{"formula": "Zr substituting for Al at the Σ9 (221)[1-10] symmetric tilt grain boundary in CsCl-type NiAl", "case": "one Zr atom per 0.25 nm² of GB area, tension normal to the GB at 0 K, lateral lattice parameters fixed, 56-site bicrystal, minimum width 4.0 Å, GB spacing 14 Å", "xc": "r2SCAN", "remark": "not checked against measurements; a lower structure of the boundary may exist; a rearranged structure's, as it gave way in part first, so it may depend much on the loading steps; usually a few % past an instability", "ideal tensile strength (ITS, max. normal stress) [GPa]": 21.9}
{"formula": "reaction Ir(EtCp)* → Ir* + (EtCp)* on Ir(111)", "xc": "harmonic transition-state theory on RPBE//rev-vdW-DF2", "remark": "the saddle has no imaginary mode on a rigid slab; DFT didn't follow the whole path", "log10 of the forward rate coefficient in s⁻¹ at 200 °C": -16.0, "log10 of the forward rate coefficient in s⁻¹ at 300 °C": -11.3, "log10 of the forward rate coefficient in s⁻¹ at 400 °C": -7.9, "log₁₀(k_−1/s⁻¹), reverse step, per site with θ = 1 for each reacting adsorbate, T = 300 °C": 2.8}
{"formula": "H-passivated Ge(001)-(2×1)", "case": "reaction PH3(g) + H* → PH2* + H2(g) (exchange with a surface group; the two bonds swap partners) at a surface Ge atom, surface cell area 2.56 nm²", "xc": "r2SCAN+rVV10", "ZPE correction to the activation barrier, relative to the adsorbed state [eV]": -0.09, "difference in zero-point energy between the transition state and the separated reactants [eV]": -0.05, "ΔZPE_ads before reaction [eV]": 0.04, "difference in zero-point energy between the separated products and the separated reactants (products minus reactants) [eV]": -0.09}
{"formula": "substrate-free Hf₀.₅Zr₀.₅O₂ film 4 cation layers thick, cut parallel to the (001) plane of the monoclinic P21/c crystal", "case": "hafnium planes alternating with zirconium planes, each surface having 2 oxygen atom(s) per 27 Å² cell replaced with 2 fluorine atoms apiece", "xc": "HSE06 on r2SCAN+rVV10 geometries", "remark": "not checked against measurements", "surface energy per unit area (mean of both faces, relative to the crystal and free HF and H2O at 0 K) [J m⁻²]": -0.98, "E_rel w.r.t. bulk monoclinic P21/c, HF(g) and H₂O(g) at 0 K [meV per cation]": -408.7, "bulk energy of the parent phase with respect to monoclinic P21/c bulk [meV per cation]": 0.1, "formation energy of the F-substituted slab from the clean slab and HF with loss of H₂O, per O replaced by 2 F (negative if favourable) [eV]": -2.075, "magnitude of the vacuum-level offset between the two faces [eV]": 0.03, "ΔIP vs. bare film (bulk VBM reference, mean of both surfaces) [eV]": 1.86}
{"formula": "Te-doped 4H-SiC (P6₃mc, 1.3×10²¹ cm⁻³, 2.78% of C sites substituted)", "case": "periodic array of neutral dopants, site beside 4 Si (hexagonal), at the undoped r2SCAN lattice, site symmetry m, no spin-orbit coupling", "xc": "TASK on r2SCAN geometries", "remark": "not checked against measurements; another form is close in energy, and other methods may prefer it; the valence band edge is ill-defined", "calculated mean energy of the lowest impurity band in the gap (above the valence band edge) [eV]": 0.13, "calculated bottom of the lowest impurity band in the gap (above the valence band edge) [eV]": -0.25, "calculated top of the lowest impurity band in the gap (above the valence band edge) [eV]": 0.53, "filling of the lowest impurity band in the gap [%]": 100, "share on Te of the lowest impurity band in the gap [%]": 26, "share on Te's neighbors of the lowest impurity band in the gap [%]": 7}
{"formula": "tetragonal Al₃Hf", "sg": "I4/mmm", "case": "Hf-on-Al antisite (Hf_Al), D0_22-ordered, aluminum site at Wyckoff 2b", "xc": "r2SCAN + defect scattering theory", "remark": "not checked against measurements; spin-orbit coupling would change it", "orientationally averaged specific residual resistivity (dilute limit) [μΩ cm per at.%]": 7.91, "a-axis residual resistivity per atomic percent in the dilute limit [μΩ cm per at.%]": 6.64, "c-axis residual resistivity per atomic percent in the dilute limit [μΩ cm per at.%]": 10.5}
{"formula": "gaseous Zr(MeCp)(OMe)", "case": "name: methoxo(methylcyclopentadienyl)zirconium", "xc": "ωB97X-D3(BJ)", "min. Zr-C distance (centre to ligand) [Å]": 2.445, "longest center-to-ligand Zr–C distance [Å]": 2.558, "d(Zr–O) [Å]": 1.944, "MeCp-Zr-O angle [degrees]": 174}
{"formula": "non-crystalline Si₃N₄ with 4.3 surface NH₂ and 4.3 surface NH per square nanometer", "case": "reaction [C5H7O2]* + Hf(NO3)4 → NO3* + [C5H7O2]Hf(NO3)3 at a full inhibitor layer of acetylacetone (enol) (bound by Hacac + NH2* → C5H7O2* + NH3; 3.4 per nm²), less one molecule per cell,, 1.16 nm² surface unit cell", "xc": "optB88-vdW//r2SCAN+rVV10", "remark": "not checked against measurements; from a constrained structure, not a true saddle; its edge-sharing tetrahedra may be unusually reactive; one patch of a glass that a learned potential made; the slab has a lower form", "transition-state energy referenced to the reactants at infinite separation [eV]": 0.92, "surface reaction barrier starting from the adsorbed state [eV]": 2.75}
{"formula": "amorphous oxide of Ga and Zn in the atomic ratio 5:1", "case": "O atom (bonded to 3 Ga and 1 Zn; to 3 Ga without the defect; 2.60 Å from the defect) at an O vacancy holding two H (charge +2; as one H on metal and a hydroxyl; the missing O was bonded to 2 Ga and 2 Zn; nearest metals Ga at 1.8 Å, Zn at 2.2 Å, Ga at 2.3 Å, Zn at 2.5 Å and Ga at 3.2 Å)", "xc": "LAK on r2SCAN geometries", "remark": "such values missed their lab check; a learned potential made the glass; the sign means little, as η is near 1", "¹⁷O quadrupole coupling C_Q (eQV_zz/h) [MHz]": -2.14}
{"formula": "wurtzite Al0.75Sc0.25N with La on 8.33% of the cation sites", "case": "(0001) film at +1% biaxial strain, one quasi-random Al32Sc12La4N48 cell", "xc": "LDA", "remark": "not checked against measurements", "a [Å]": 3.304, "lattice parameter c [Å]": 4.968}
{"formula": "single Rh adatom on the Rh_0.75Ru_0.25 surface alloy on Rh(111) (alloyed in the top layer only)", "xc": "r2SCAN+rVV10", "remark": "this method missed its lab check on metal adatoms; the program warned about an electronic state; the slab's magnetism may be an artefact; the added element's arrangement is assumed", "adatom adsorption energy, E_ads = E(slab+atom) − E(slab) − E(atom) [eV]": -4.484}
{"formula": "cubic Si (silicon)", "sg": "Fd3̄m", "case": "Si primary knock-on atom (PKA), PKA coordinated by 4 Si, 144-atom supercell, 0 K, recoil direction [0.29 0 -1], 44° from the direction to a bonded neighbor, impact parameter 1.4 Å with the Si atom 4.3 Å ahead", "xc": "r2SCAN molecular dynamics", "maximum kinetic energy of any atom other than the PKA at a recoil energy of 6.91 eV [eV]": 1.2, "maximum kinetic energy of any atom other than the PKA at a recoil energy of 9.95 eV [eV]": 2.7, "maximum kinetic energy of any atom other than the PKA at a recoil energy of 11.9 eV [eV]": 2.0, "maximum kinetic energy of any atom other than the PKA at a recoil energy of 14.3 eV [eV]": 2.3, "maximum kinetic energy of any atom other than the PKA at a recoil energy of 17.2 eV [eV]": 3.6, "maximum kinetic energy of any atom other than the PKA at a recoil energy of 20.6 eV [eV]": 5.1}
{"formula": "the gas-phase reaction Hf(MeCp)(OiPr)3 → Hf(MeCp)H(OiPr)2 + Me2CO", "xc": "ωB97M-V//PBE0-D3(BJ)", "remark": "not checked against measurements", "reaction enthalpy ΔHr at T = 298 K [kJ/mol]": 199.6, "Gibbs energy change on reaction at 298 K and 1 bar [kJ/mol]": 145, "Gibbs energy change on reaction at 500 K and 1 bar [kJ/mol]": 107, "Gibbs energy change on reaction at 700 K and 1 bar [kJ/mol]": 68}
{"formula": "isolated MgO(210) slab of 16 cation planes built from the B1 (Fm-3m) phase", "case": "2×1 slab model with a 39 Å² cross section, 4 H₂O added to each of its two faces", "xc": "one-shot HSE06 on r2SCAN+rVV10 orbitals and geometries", "remark": "this method missed its lab check; sensitive to the arrangement of H; the k-mesh can miss a band edge", "mean bulk-based ionization potential (IP) of the top and bottom surfaces [eV]": 4.91}
{"formula": "isolated Mo adatom on the clean, W-terminated WC(0001) surface", "xc": "rev-vdW-DF2", "remark": "the same calculation in r2SCAN+rVV10 missed its lab check on metal adatoms", "adatom adsorption energy, E_ads = E(slab+atom) − E(slab) − E(atom) [eV]": -5.403}
{"formula": "amorphous Ga-Zn oxide (Ga:Zn = 2:1)", "case": "O atom (bonded to 2 Ga and 1 Zn; 3.04 Å from the defect) at an O vacancy holding one H (charge -1; as H on metal; the missing O was bonded to 3 Ga; nearest metals Ga at 1.8 Å, Ga at 2.4 Å, Ga at 2.5 Å, Ga at 2.6 Å and Zn at 3.0 Å)", "xc": "HSE06 on r2SCAN geometries", "remark": "such values missed their lab check; a learned potential made the glass; metals trap two of the electrons, and in HSE06 such forms are almost never as stable as charge +1", "¹⁷O quadrupole coupling C_Q (eQV_zz/h) [MHz]": 6.31}
{"formula": "wurtzite aluminum nitride", "case": "Nb substituting for Al (Nb_Al)", "xc": "HSE06", "highest stable defect charge state [e]": 2}
{"formula": "CH₃C(CH)CHC(CH₂)CH₃* + O* → CH₃C(C)CHC(CH₂)CH₃* + OH* on Ru(0001)", "xc": "rev-vdW-DF2", "remark": "this method missed its lab check", "activation energy relative to the separately adsorbed reactants [eV]": 1.40}
{"formula": "cubic VRh₃", "sg": "Pm3̄m", "case": "single-crystalline, (110) top surface, in-plane current with I ⟂ [001], specularity parameter p = 0 at all surfaces", "xc": "r2SCAN + a Boltzmann size-effect model", "remark": "not checked against measurements; its bulk resistivity comes from a calculation that missed its lab check", "square-wire resistivity at 295 K and 5 nm linewidth [uOhm cm]": 29.1, "square-wire resistivity at 295 K and 10 nm linewidth [uOhm cm]": 19.5, "square-wire resistivity at 295 K and 20 nm linewidth [uOhm cm]": 14.8}
{"formula": "Ta(CH₃O)N(a) → Ta(CH₃O)(a) + N(a) step on an ε-TaN(101̄1) slab terminated by N", "xc": "optB88-vdW//rev-vdW-DF2", "remark": "this method puts whole depositions too far uphill", "ΔE_rxn (species adsorbed separately) [eV]": 0.85}
{"formula": "amorphous oxide of In and Zn in the atomic ratio 2:1", "case": "O atom (bonded to 3 In and 1 Zn; 3.98 Å from the defect) at interstitial H (charge -1; as a hydroxyl; nearest metals Zn at 2.2 Å, In at 2.6 Å, Zn at 2.9 Å, In at 3.1 Å and In at 3.1 Å)", "xc": "LAK on r2SCAN geometries", "remark": "such values missed their lab check; a learned potential made the glass; the structure isn't a minimum in HSE06; it may ionize in a larger cell; metals trap two of the electrons, and in HSE06 such forms are almost never as stable as charge +1; includes a lasting rearrangement of the glass; the sign means little, as η is near 1", "¹⁷O quadrupole coupling C_Q (eQV_zz/h) [MHz]": 2.46}
{"formula": "gas-phase dissociative electron attachment e⁻ + SbH2(SMe) → SbH2 + SMe⁻", "xc": "PBE0-D3(BJ)//ωB97X-D3(BJ)", "remark": "not checked against measurements", "reaction threshold energy from thermochemistry at 0 K [eV]": 0.66}
{"formula": "isolated neutral Mn–Ru atom pair", "case": "lowest-lying state found, measured from the free-atom dissociation limit", "xc": "scalar-relativistic r2SCAN", "remark": "not checked against measurements", "interaction energy ΔE_int at 0.25 Å [eV]": 11166.7, "interaction energy ΔE_int at 0.3 Å [eV]": 7236.8, "interaction energy ΔE_int at 0.35 Å [eV]": 4843.9, "interaction energy ΔE_int at 0.4 Å [eV]": 3376.7, "interaction energy ΔE_int at 0.45 Å [eV]": 2414.9, "interaction energy ΔE_int at 0.5 Å [eV]": 1769.8}
{"formula": "selenium diffusion along the Σ5 (210)[001] symmetric tilt grain boundary in fcc silver", "xc": "PBEsol", "remark": "the same calculation in r2SCAN missed its lab check; may depend on the cell's width", "Q = E_f + Em along [001] (E_f = 0 if no defect must form) [eV]": 0.62, "Q = E_f + Em along [12̄0] (E_f = 0 if no defect must form) [eV]": 0.81, "activation energy difference relative to bulk diffusion, along the easiest direction [eV]": -0.85, "lowest grain-boundary diffusion activation energy relative to bulk, including the segregation energy [eV]": -1.35}
{"formula": "bare (110) surface of rutile TiO₂", "case": "surface O atom (bonded to 3 Ti, and to Mo of the adsorbate; 1.3 Å below the adsorbate-free surface's top heavy atom) beside the adsorbed product of the step MoO2Cl2 → MoO2Cl* + Cl*, adsorbed at a surface density of 0.87 × 10¹⁴ per cm²", "xc": "r2SCAN ΔSCF on r2SCAN+rVV10 geometries", "remark": "its lab check passed, but had no case like this; the product may have lower forms", "EB(O 1s) (adsorbate-free surface E_vac = 0, calibrated to one experimental line) [eV]": 536.06, "binding energy offset of the oxygen 1s photoemission peak from the substrate's own peak [eV]": 0.01, "initial-state contribution to the substrate-referenced oxygen 1s binding-energy shift [eV]": -0.12, "O 1s XPS shift due to final-state effects, measured from the substrate's own peak [eV]": 0.13}
{"formula": "CuAl", "sg": "C2/m", "case": "randomly placed Cu atoms on Al sites, 3.0 per 100 lattice sites, or 6% of the Al sites", "xc": "r2SCAN on PBEsol geometries", "Fermi-level DOS per atom [states/(eV atom)]": 0.21}
{"formula": "a 3-layer stack of GaSe in AbbA BccB AbbA stacking", "case": "sites lettered from the bottom, anions in capitals", "xc": "optB86b-vdW", "remark": "not checked against measurements", "vacuum-aligned VBM (upper-side vacuum) [eV]": -5.470, "energy of the conduction band bottom with the top-side vacuum level set to zero [eV]": -4.240}
{"formula": "amorphous In-Ga-Zn-O (In:Ga:Zn = 2:1:3)", "case": "Zn atom (bonded to 4 O; 3.87 Å from the defect) at interstitial H (charge -1; as H on metal; nearest metals Ga at 1.7 Å, Zn at 2.0 Å, Zn at 2.4 Å, Zn at 2.8 Å and Zn at 3.2 Å)", "xc": "r2SCAN", "remark": "not checked against measurements; a learned potential made the glass; usually not the lowest form at this charge; without the cell's charged background, about 0.2 eV higher per unit of positive charge; with the core hole its sign may differ", "initial-state Zn 1s binding energy relative to the average for zinc in the defect-free film [eV]": -0.29, "initial-state contribution to the Zn 1s binding energy shift, referenced to the same atom with no defect present [eV]": -0.36}
{"formula": "an isolated pair of neutral He and Kr atoms", "case": "lowest electronic state found, relative to the separate atoms", "xc": "scalar-relativistic MP2", "remark": "the same calculation in r2SCAN missed its lab check on noble gases' repulsion below 80 eV", "interaction energy ΔE_int at 0.07 Å [eV]": 8677.5, "interaction energy ΔE_int at 0.1 Å [eV]": 5087.3, "interaction energy ΔE_int at 0.125 Å [eV]": 3542.4, "interaction energy ΔE_int at 0.15 Å [eV]": 2573.1, "interaction energy ΔE_int at 0.2 Å [eV]": 1476.7, "interaction energy ΔE_int at 0.25 Å [eV]": 927.6}
{"formula": "clean RuAl(110) slab", "case": "C atom (bonded to 3 H and C; C-C 1.52 Å) of intact adsorbed GaEt3, adsorbed at a surface density of 1.00 × 10¹⁴ per cm²", "xc": "PBEsol ΔSCF on r2SCAN+rVV10 geometries", "remark": "its lab check passed, but had no case like this; partly dissociated, with a bond stretched by over 18%; at best metastable, as a reacted form is lower", "carbon 1s electron binding energy below the Fermi level after calibration against a single experimental peak [eV]": 284.42}
{"formula": "interstitial O in amorphous In-Zn-O with an In/Zn atomic ratio of 1/2", "case": "at a site where it rests at charge 0 as a peroxide ion, with O bonded to Zn at 1.95 Å, Zn at 2.30 Å, In at 2.31 Å, and O bonded to Zn at 1.93 Å, Zn at 2.11 Å, Zn at 2.41 Å, Fermi level at the conduction band minimum, against ½O2", "xc": "HSE06 (relaxed in HSE06)", "remark": "a learned potential made the glass; not checked against measurements, and a related check on crystals missed; one site in one model", "E_f (q = 0) [eV]": 0.48, "E_f (q = -1) [eV]": 0.19, "E_f (q = -2) [eV]": -0.65}
{"formula": "TiN (100), bare", "case": "bis(ethylcyclopentadienyl)ruthenium adsorbed on a full inhibitor layer of 1,2,4-triazole (bound by triazole → C2H2N3* + ½ H2; 5.6 per nm²), 1.78 nm² surface unit cell", "xc": "transition-state theory on optB88-vdW//r2SCAN+rVV10", "remark": "not checked against measurements; with estimated vibrations", "activation energy of non-dissociative desorption at 250 °C (Arrhenius) [eV]": 1.08, "common logarithm of k_des in s⁻¹ for the molecularly adsorbed species leaving intact at 150 °C": 5.3, "common logarithm of k_des in s⁻¹ for the molecularly adsorbed species leaving intact at 250 °C": 7.8, "common logarithm of k_des in s⁻¹ for the molecularly adsorbed species leaving intact at 350 °C": 9.5}